DFT results

Compound  Space group  Method  Remark  ρ_0 per at.% excess Os (dilute limit, Os_Al antisite, Wyckoff position 2a) [μΩ·cm]
Os2Al3  I4/mmm  r2SCAN + defect scattering theory  not checked against measurements  57.5